Calculated properties

- bcc Mo Σ3 (111)[1-10] symmetric tilt grain boundary containing Ir solute, optimal segregation site, A = 0.69 nm² per solute atom: r²SCAN minimum Ir-Mo distance from the solute 2.48 angstrom, Bader charge of the iridium solute -1.51 e, volume of the Voronoi polyhedron around the Ir solute 15.2 Å^3